DFT results

Within r2SCAN, Ni2B [Cmce] is found to have a formation energy from the elements of -0.23 eV atom⁻¹. As measured, Ni2B (tetragonal, I4/mcm) has a formation enthalpy of -63.8 kJ/mol (298 K).
ThNbC2 [Pnma] was studied in PBEsol, where its V/N equals 14.7 Å³ per atom.
CoGe4As2 [P-3m1] was studied in r2SCAN, where its magnetic moment equals 0.00 μB/atom.
CuFe5O9 [P-1] was studied in r²SCAN+U, where its shear modulus equals 92 GPa and its Young's modulus (Y) equals 242 GPa.